Dy₄Se₃(011̄8) surface in R3̄m; r2SCAN+rVV10; γ_surf: 0.80 J/m2
InRu₅Hf₄(101̄4) surface in R3̄m; DFT-r2SCAN; γ_surf: 2.65 J/m2
NiHf15O32 in P1, (1-21) surface, no spin; DFT-r2SCAN (remark: may be polar); γ_surf: 1.52 J/m2
InCu₄Mg(211) surface in F4̄3m; DFT-PBEsol; γ_surf: 1.48 J/m2
MgLa₃N(100) surface in Pm3̄m; DFT-r2SCAN; γ_surf: 0.74 J/m2
HgO (mercury oxide) in I4/mmm, (301) slab; DFT-r2SCAN (remark: perhaps lowered by a distortion); γ_surf: 0.25 J/m2
InSc₇La₈O₂₄(11̄0) surface in P1̄; DFT-r2SCAN; γ_surf: 1.25 J/m2
RhNiGe(210) surface in Pnma, spin-paired calculation; DFT-r2SCAN; γ_surf: 1.64 J/m2
HgIn₂Se₄ (mercury indium selenide) in I4̄, (102) slab; r2SCAN+rVV10; γ_surf: 0.56 J/m2
Al₁₅Ca₂Ba₂(0001) surface in R3̄m; DFT-PBEsol; γ_surf: 0.67 J/m2
In₃Au₂Gd₃(112̄1) surface in P6̄2m; r2SCAN+rVV10; γ_surf: 1.19 J/m2
Zr3AlC in Cmcm, (011) surface; DFT-r2SCAN; γ_surf: 1.85 J/m2
AlSiCN(130) surface in Pmn2₁; r2SCAN+rVV10; γ_surf: 2.77 J/m2
B₁₆As₈P₇N(112) surface in I4̄; DFT-r2SCAN (remark: may be polar); γ_surf: 1.89 J/m2
Pd₃S(112) surface in Cmcm; DFT-r2SCAN; γ_surf: 1.02 J/m2
Ga₂Ru₃La₅(211) surface in I2₁3; DFT-r2SCAN; γ_surf: 0.96 J/m2